Simulation summary

1. Mn$_3$Fe$_3$Co$_2$Ni$_4$ (P2/m), lattice parameters set to Mn$_3$Fe$_3$Pt$_2$Ni$_4$ values: r2SCAN density of states within about 0.4 eV of the Fermi level 0.678 states/eV per atom, spin polarisation near the Fermi level -56.54 %, largest spin moment on one atom 3.690 μB
2. MgGa$_2$SnN$_4$ (Amm2): HSE06 (remark: doubtful: the k-mesh, or the interpolation on it, may be too coarse) reflectance at 589 nm 16.18 %, refractive index at 589 nm 2.339, extinction coefficient at 589 nm 0.116
3. C$_8$H$_6$O$_4$S$_2$W (P$\bar{1}$), under 1 GPa pressure: r2SCAN+rVV10 mean electron mass 2.91 m_e
4. PtCu$_3$Al$_6$ (P3m1), (0001) plane strained biaxially by -1.2%: PET-OMat-S (machine-learned potential) volume 15 Å³/atom
5. LaLuO$_3$ (R$\bar{3}$c): PBEsol lowest optical phonon at the zone centre (negative if imaginary) -118.4 cm⁻¹
6. CuAl$_2$O$_4$ spinel, under 9 GPa pressure: OFR2 net moment 0.1 μB/atom
7. In$_5$GaAlN$_7$ (R3m), uniaxial strain ε = -1% along [0001]: r2SCAN (remark: doubtful) hole mass (harmonic mean over directions) 0.675 m_e
8. enargite-type Cu$_3$PSe$_4$, (001) plane strained biaxially by -1%: r2SCAN longest distance from Cu to its first shell of neighbours 2.420 Å, strain normal to the (001) plane 0.594 %
9. B2 IrAl (Pm$\bar{3}$m), (111)-plane biaxial strain: +1.5%, cell clamped out of plane: r2SCAN (remark: doubtful) mean Fermi velocity 4.299 10⁵ m/s
10. V$_9$Cu (Cmmm): r2SCAN theoretical band gap 0.0 eV
11. GeSnO4 (C2): r2SCAN theoretical smallest direct gap 3.170 eV
12. LiPdAu$_3$C$_6$N$_6$ (P312): r2SCAN density 5.298 g/cm³, mean distance to the nearest neighbour 1.447 Å, lattice constant a 6.155 Å, lattice constant c 8.221 Å, mean distance from the Li site to its 6 nearest neighbours 2.427 Å
13. CsPo (Pbam), (001) plane strained biaxially by +3%: PBEsol volume 46 Å³/atom
14. Ir$_6$SnGe (P4$_2$/mcm): vdW-DF-C09 density of states within about 0.4 eV of the Fermi level 0.716 states/eV per atom
15. USb (Pm-3m): PBEsol elastic Debye temperature 182.8 K
16. Cs$_2$NbI$_6$ (Fm$\bar{3}$m): PET-OMAD-S (machine-learned potential) (remark: without LO-TO splitting) top optical phonon 182 cm-1
17. PbMgZnSe$_3$ (P3m1): TASK mean electron mass 0.84 m_e
18. Si$_2$H$_8$N$_2$ (P2$_1$/c), under 2 GPa pressure: GW (G0W0 from HSE06) theoretical band gap 5.2 eV
19. N (C2/m), under 1.5 GPa pressure: HLE16 (remark: doubtful) hole mass (harmonic mean over directions) 5.318 m_e
20. Sc2ZrO (P63/mmc): OFR2 volume 17 Å³/atom
21. Zn$_2$GaMg (Pmma), uniaxial strain ε = +2% along [001]: r2SCAN longest distance from Mg to its first shell of neighbours 3.134 Å, mean transverse strain -0.309 %
22. NbCo$_3$Si$_2$ (P4/mmm): SevenNet-0 (machine-learned potential) elastic constant C11 206.2 GPa, elastic constant C12 218.6 GPa, elastic constant C13 203.0 GPa, elastic constant C33 319.4 GPa, elastic constant C44 62.30 GPa
23. Ag2VPO6 (C2/m), +2% biaxial strain in the (100) plane: r2SCAN theoretical smallest direct gap 1.996 eV
24. RbLaS2 (R-3m): PBEsol theoretical smallest direct gap 2.704 eV
25. MgCd2S3 (P3m1): WC volume 24 Å³/atom
26. Cs$_2$FeF$_5$ (P4/mmm), lattice parameters set to Rb$_2$FeF$_5$ values: HSE06 mean distance to the nearest neighbour 2.191 Å, mean distance from the Cs site to its 10 nearest neighbours 3.032 Å
27. Be$_2$ZnS$_2$Se (Cmc2$_1$): PBEsol energy of formation -0.9 eV/atom
28. BaPb2P2O8 (R3m): PBEsol hole mass (harmonic mean over directions) 2.178 m_e
29. CrPtNi$_6$ (P4/mmm): optPBE-vdW (remark: doubtful: it includes the strain energy of another functional's geometry) energy of formation 0.0 eV/atom
30. Cs$_4$Pd$_2$Te$_3$Se (Cmc2$_1$), Cm ordering, 50% unlike pairs: PBEsol mean electron mass 0.63 m_e
31. Mo3VS2Se6 (Pm): rev-vdW-DF2 volume 20 Å³/atom
32. PtCuO$_2$ (R$\bar{3}$m): PBEsol+DMFT largest lasting moment of a d shell in the paramagnet 0.516 μB, largest instantaneous moment of a d shell 0.954 μB, mass enhancement of the quasiparticles 1.912